Computed values

* ThLi2Cs2O4 (C2/m): LDA formation energy per atom -2.62 eV/atom